First-principles data

orthorhombic B$_{4}$GaN$_{4}$Sb (space group Imm2, #44) / PET-MAD-S 1.6 (machine-learned potential) (remark: doubtful: it relaxed to a cell whose proportions differ from the given one's by over 8%; without LO-TO splitting) / highest-frequency Γ mode without LO–TO splitting: 1050 cm^-1